Simulation summary

Crystal	Symmetry	Method	Remark	Energy of mixing from Cr2B and V2B in the I4/mcm structure [meV/atom]
orthorhombic B2 Cr1 V3	Fmm2	LAK	doubtful: it includes the strain energy of another functional's geometry	-1.188
orthorhombic B2 Cr3 V1	Fmm2	DFT (PBEsol)	doubtful: the cell and its end members may not have kept one structure	-2.859